Computed values

r2SCAN on r2SCAN+rVV10 geometries run on adsorbate-free Ru(0001), surface Ru atom (bonded to H and 9 Ru, and to C of the adsorbate; level with the adsorbate-free surface's top heavy atom) beside intact adsorbed W(NtBu)2(NMe2)2, surface concentration Γ = 0.63 nm⁻² (remark: partly dissociated, with a bond stretched by over 18%; at best metastable, as a reacted form is lower) finished: initial-state Bader charge of Ru (no core hole) = 0.03 e, net Bader charge of the core-ionized ruthenium atom, core-hole charge included = -0.24 e